Calculated properties

MnNi6Ga (space group P4/mmm), -2.4% [001] uniaxial strain by LAK => net magnetization 0.87 μB per atom